DFT results

Within HSE03, the (110) surface of PbSn4Se5 (space group I4/mmm, tetragonal) (d_slab = 12.0 Å) is found to have an electron affinity (EA) of 3.38 eV.

Within PBEsol, an isolated sheet of InGaSe2 (remark: doubtful) is found to have an electron affinity (EA) of 3.67 eV.

The (0001) surface of rhombohedral indium sesquioxide (d_slab = 4.9 Å) was studied in HSE06@PBE, where its electron affinity (EA) equals 4.08 eV. When In2O3 (Ia-3) is measured, the electron affinity is 4.45 eV.

Within LAK, a sheet of C (space group R-3m) (3 layers) is found to have an electron affinity (EA) of 4.25 eV. When C (graphene, P6/mmm) is measured, the electron affinity is 4.6 eV (monolayer).

Within PBE, the (010) surface of RuTeSe (space group Pmn21, orthorhombic) (d_slab = 18.5 Å) is found to have an electron affinity (EA) of 4.53 eV.

The (100) surface of GeSi5 (space group Imm2, orthorhombic) (film thickness: 3.9 Å, termination: H) was studied in LDA, where its electron affinity (EA) equals 3.23 eV.

The (110) surface of SnGeTe2 (space group P4/mmm, tetragonal) (d_slab = 12.2 Å) was studied in HSE06, where its electron affinity (EA) equals 3.64 eV.

An isolated sheet of BN (boron nitride) (space group Fmm2, orthorhombic) (1 ML) was studied in HSE06@PBE, where its electron affinity (EA) equals 0.99 eV. Experimentally, BN (cubic, F-43m) has an electron affinity of -0.3 eV.

Within PBE, the (001) surface of rock-salt barium sulphide (d_slab = 19.3 Å) is found to have an electron affinity (EA) of 2.13 eV. Measurements on BaS (cubic, Fm-3m) find an electron affinity of 0.84 eV (800 K).

Within PBEsol+D3(BJ), the (110) surface of half-Heusler LiCdAs (space group F-43m, cubic) (d_slab = 6.7 Å) is found to have an electron affinity (EA) of 3.85 eV.

A sheet of CaBiS2F (space group P4/nmm) (1 layer) was studied in r2SCAN+D3(BJ), where its electron affinity (EA) equals 4.04 eV.

Within PBEsol, the (110) surface of AlN (space group F-43m) (7.7 Å film) is found to have an electron affinity (EA) of 3.21 eV. Measurements on AlN (phase not stated) find an electron affinity of 1.9 eV (clean surface, approximate).

Within PBEsol, the (010) surface of AuAlC2N4 (space group C2/m, monoclinic) (d_slab = 4.8 Å) is found to have an electron affinity (EA) of 3.12 eV.

The (001) surface of K2SnTe3 (space group Cmce) (8.8 Å film) was studied in PBE, where its electron affinity (EA) equals 3.95 eV.

The (100) surface of polar orthorhombic zirconium oxide (d_slab = 10.4 Å) was studied in r²SCAN, where its electron affinity (EA) equals 3.64 eV. Experiment gives ZrO2 (phase not stated) an electron affinity of 2.4 eV.

The (11-20) surface of GaAlP2 (space group P3m1, trigonal) (d_slab = 11.5 Å) was studied in SCAN, where its electron affinity (EA) equals 4.00 eV.